DFT results

Within PET-OMAD-S (machine-learned potential), ordered SrMgSi0.5Ge0.5 [P4mm] (-2.25% uniaxial strain along [110]) (remark: without LO-TO splitting) is found to have a highest Γ-point phonon frequency of 291 cm^-1.
Within r²SCAN, Mg3O5Sr2 [Immm] (-0.8% uniaxial strain along [001]) is found to have a longest center-to-vertex distance in the Sr coordination polyhedron of 2.720 Å and a mean lateral strain ε_lat of 0.212 %.
Within LDA, AgPb2S4Y [P2/m] is found to have a bulk elastic modulus of 76 GPa.
P2SiZn [Cm] was studied in HSE06, where its calculated E_g equals 1.0 eV. Experiment gives P2SiZn (chalcopyrite, I-42d) a band gap of 2.07 eV (298 K, pseudodirect, possibly indirect).
Within PET-MAD-S 1.6 (machine-learned potential), ordered Mg0.2Cd0.8Se [R3m] is found to have an average volume per atom of 28 A^3/atom.
Cu2S3Sn [Imm2] was studied in HSE06 (remark: doubtful), where its calculated E_g equals 0.5 eV.
Within HSE06, Al2S5SeZn3 [R3] is found to have a calculated E_g of 3.4 eV.
CNSi2Ti4 [P-3m1] was studied in PBEsol, where its formation enthalpy equals -1.1 eV/atom.